DFT results

When a neutral N interstitial in Sc2Cu2Bi in P4/mbm (30-atom cell) is calculated with DFT-HSE06, the D(E) averaged from about 0.4 eV below to about 0.4 eV above E_F is 0.345 states/eV per atom.
We ran DFT-r2SCAN on Mg4Ni3Cu in C2/m and found that its D(E) averaged from about 0.4 eV below to about 0.4 eV above E_F is 0.490 states/eV per atom.
We ran DFT-PBEsol on ZrAuCu4 in F-43m and found that its D(E) averaged from about 0.4 eV below to about 0.4 eV above E_F is 0.449 states/eV per atom.
When a Sb substitutional on Bi in Pt5GaBi in P4/mmm (1 in 4) is calculated with r2SCAN+SOC, the D(E) averaged from about 0.4 eV below to about 0.4 eV above E_F is 0.351 states/eV per atom.
When Ti3SnO in Cmcm is calculated with DFT-r2SCAN, the D(E) averaged from about 0.4 eV below to about 0.4 eV above E_F is 0.746 states/eV per atom.
We ran optPBE-vdW on Y3Ag2Si4 in C2/m and found that its D(E) averaged from about 0.4 eV below to about 0.4 eV above E_F is 0.380 states/eV per atom.
When a Ti substitutional on Ca (site 3 of 3) in 5H-CaAlSi (1 in 15) is calculated with DFT (LDA), the D(E) averaged from about 0.4 eV below to about 0.4 eV above E_F is 0.356 states/eV per atom.
When a neutral Ag vacancy in AgSn2GeAs4 in I-42m (32-atom cell) is calculated with r2SCAN+rVV10, the D(E) averaged from about 0.4 eV below to about 0.4 eV above E_F is 0.316 states/eV per atom.
When Pd3Te8 in R-3 is calculated with DFT (LDA), the D(E) averaged from about 0.4 eV below to about 0.4 eV above E_F is 0.529 states/eV per atom.
We ran r2SCAN+SOC on an Ag substitutional on Si in C54 TiSi2 in Fddd (1 in 24) and found that its D(E) averaged from about 0.4 eV below to about 0.4 eV above E_F is 0.410 states/eV per atom.
We ran mTASK on a neutral Ir vacancy in Ru2IrNiAl4 in R-3m (32-atom cell) and found that its D(E) averaged from about 0.4 eV below to about 0.4 eV above E_F is 0.183 states/eV per atom.
When a neutral In vacancy (site 3 of 4) in ordered BaIn2.5Al1.5 in P-4m2 (30-atom cell) is calculated with DFT (LDA), the D(E) averaged from about 0.4 eV below to about 0.4 eV above E_F is 0.341 states/eV per atom.
We ran DFT-r2SCAN on MnFe3Ni2 in C2/m and found that its D(E) averaged from about 0.4 eV below to about 0.4 eV above E_F is 0.782 states/eV per atom, its spin polarization ratio near the Fermi energy is -50.67 % and its maximum atom-resolved spin moment is 3.117 Bohr magnetons.
When a neutral Sc vacancy (site 2 of 3) in Sc5AsSe4 in Immm (30-atom cell) is calculated with DFT-r2SCAN, the D(E) averaged from about 0.4 eV below to about 0.4 eV above E_F is 0.491 states/eV per atom.
We ran DFT-r2SCAN on BaSrCaRuO6 in F-43m (remark: not the ground state) and found that its D(E) averaged from about 0.4 eV below to about 0.4 eV above E_F is 0.325 states/eV per atom, its spin polarization ratio near the Fermi energy is 96.56 %, its Hill shear modulus is 36.38 GPa, its E_Hill is 99.49 GPa, its maximum atom-resolved spin moment is 1.206 Bohr magnetons and its Poisson's ratio (Voigt–Reuss–Hill average) is 0.367.
We ran MGGAC on ordered CuSe0.5Te0.5 in I-42d and found that its D(E) averaged from about 0.4 eV below to about 0.4 eV above E_F is 0.727 states/eV per atom.
When a neutral native Sn interstitial in Ag6InSn in P-6m2 (24-atom cell) is calculated with r2SCAN+D3(BJ)-ATM+SOC (remark: doubtful), the D(E) averaged from about 0.4 eV below to about 0.4 eV above E_F is 0.254 states/eV per atom.
When Hf substituting for Ti (next to 1 C and 5 O) in Ti4CO5 in P-1 (1 in 12) is calculated with DFT-r2SCAN (remark: doubtful: the cell may not be fully relaxed), the D(E) averaged from about 0.4 eV below to about 0.4 eV above E_F is 0.368 states/eV per atom.
When La2Au3Ga5 in P-4m2 is calculated with r2SCAN+D3(BJ), the D(E) averaged from about 0.4 eV below to about 0.4 eV above E_F is 0.435 states/eV per atom.
When NpIrSn in P-62m is calculated with DFT (LDA), the D(E) averaged from about 0.4 eV below to about 0.4 eV above E_F is 2.225 states/eV per atom, the spin polarization ratio near the Fermi energy is 83.12 % and the maximum atom-resolved spin moment is 3.216 Bohr magnetons.
We ran DFT-PBEsol on a neutral C vacancy (next to 3 Hf, 2 Nb and 1 Ta) in Hf3Ta2NbC6 in P-1 (24-atom cell) and found that its D(E) averaged from about 0.4 eV below to about 0.4 eV above E_F is 0.296 states/eV per atom.
When C substituting for B in Ta2Co6B in Fm-3m (1 in 4) is calculated with AM05, the D(E) averaged from about 0.4 eV below to about 0.4 eV above E_F is 0.585 states/eV per atom, the spin polarization ratio near the Fermi energy is -8.73 %, the total spin magnetic moment of the cell is 1.804 Bohr magnetons and the maximum atom-resolved spin moment is 0.104 Bohr magnetons.
When MgZrPtAg in F-43m is calculated with DFT-PBEsol, the D(E) averaged from about 0.4 eV below to about 0.4 eV above E_F is 0.629 states/eV per atom.
When SrCa2Cu9 in C2/m is calculated with DFT-HSE06, the D(E) averaged from about 0.4 eV below to about 0.4 eV above E_F is 0.333 states/eV per atom.
When a Sn substitutional on Fe (next to 4 Fe and 4 Ge) in D03 Fe3Ge (1 in 24) is calculated with BLYP, the D(E) averaged from about 0.4 eV below to about 0.4 eV above E_F is 0.846 states/eV per atom, the spin polarization ratio near the Fermi energy is -25.25 %, the total spin magnetic moment of the cell is 46.03 Bohr magnetons and the maximum atom-resolved spin moment is 2.531 Bohr magnetons.
When Ni substituting for Pd in Y2PdAs2 in P63mc (1 in 8) is calculated with DFT-r2SCAN, the D(E) averaged from about 0.4 eV below to about 0.4 eV above E_F is 0.201 states/eV per atom.
When Y2Co2Ga in C2/m is calculated with BEEF-vdW, the D(E) averaged from about 0.4 eV below to about 0.4 eV above E_F is 0.984 states/eV per atom, the spin polarization ratio near the Fermi energy is -15.39 % and the maximum atom-resolved spin moment is 0.502 Bohr magnetons.
When a neutral Ga-on-vanadium antisite defect (site 1 of 2) in V5RuGa2 in P-4m2 (32-atom cell) is calculated with BEEF-vdW, the D(E) averaged from about 0.4 eV below to about 0.4 eV above E_F is 0.910 states/eV per atom.
We ran DFT-HSE06 on a Nb substitutional on vanadium (site 2 of 4) in HfTa3V4C8 in Pm (1 in 8) and found that its D(E) averaged from about 0.4 eV below to about 0.4 eV above E_F is 0.317 states/eV per atom.
We ran DFT-r2SCAN on a neutral Pd-on-Sr antisite defect in SrPd4In in F-43m (24-atom cell) (remark: doubtful) and found that its D(E) averaged from about 0.4 eV below to about 0.4 eV above E_F is 0.634 states/eV per atom.
When a neutral H interstitial in HfWMo2Si8 in Cmmm (24-atom cell) is calculated with BLYP, the D(E) averaged from about 0.4 eV below to about 0.4 eV above E_F is 0.217 states/eV per atom.
We ran r2SCAN+SOC on a neutral Hf vacancy in Ca2HfIr3 in P6_3/mmc (36-atom cell) and found that its D(E) averaged from about 0.4 eV below to about 0.4 eV above E_F is 0.645 states/eV per atom.